Calculated properties

r2SCAN+rVV10 gives NaSbSeS in Cc a volume of 26.2 Å³/atom. Boltzmann equation in r2SCAN+U predicts that tetragonal MgO$_{4}$V$_{2}$ in I4$_{1}$/a, #88 (temperature: 600) has a mean width of the phonons, as a share of their frequency, at 600 K by the Boltzmann equation in r2SCAN+U of 1.80 % and a share of the lattice thermal conductivity that is tunnelling between modes at 600 K by the Boltzmann equation in r2SCAN+U of 4.24 %. HSE06 predicts that cubic PdSe$_{2}$Tl$_{2}$ in Pm-3m, #221 has a magnetic moment of 0.00 μB/atom. HSE06 predicts that tetragonal ordered MgSe$_{0.5}$S$_{0.5}$ in P-4m2, #115 (temperature: 300) has a lattice thermal conductivity in its best direction at 300 K by the Boltzmann equation in HSE06 of 21.66 W/(m K), a mean lattice thermal conductivity with one isotope of each element at 300 K by the Boltzmann equation in HSE06 of 21.59 W/(m K), a share of the heat-carrying phonons' scattering that is by four-phonon collisions at 300 K by the Boltzmann equation in HSE06 of 10.5 %, a free path beyond which half of the heat is carried at 300 K by the Boltzmann equation in HSE06 of 104.0 nm, a lattice thermal conductivity along a at 300 K by the Boltzmann equation in HSE06 of 21.66 W/(m K) and a lattice thermal conductivity along b at 300 K by the Boltzmann equation in HSE06 of 21.66 W/(m K). LDA predicts that hexagonal Cu$_{3}$In in P6$_{3}$/mmc, #194 has a bulk modulus of 145 GPa. Experimentally, AlPO4 (P3121) has a formation enthalpy of -1733 kJ/mol, or -2.9936 eV/atom (hexagonal, 298 K). r2SCAN predicts that α-quartz-type aluminum orthophosphate has a formation energy of -2.83 eV/atom. HSE06 gives KLiLu2O4 in R3m an electronic permittivity of 3.24, a lowest optical vibration at Γ of 36 cm⁻¹ and a highest vibration at Γ, with the longitudinal shift of 753 cm⁻¹. HSE06 gives Te2Se in P21212 a calculated band gap of 1.71 eV. r2SCAN predicts that hexagonal B$_{6}$NbYZr in P6mm, #183 has a bulk modulus of 230 GPa. r2SCAN+rVV10 gives monoclinic SbSe$_{2}$ in C2/m, #12 a magnetic moment of 0.00 μB/atom. r2SCAN gives the (10-1) surface of Ba3Ga3N5 in P-1 an ionization potential of 2.38 eV. r2SCAN predicts that the (0001) hexagonal Nb$_{3}$O$_{6}$Sc surface in P6$_{3}$22, #182 has a surface energy of 1.61 J/m2.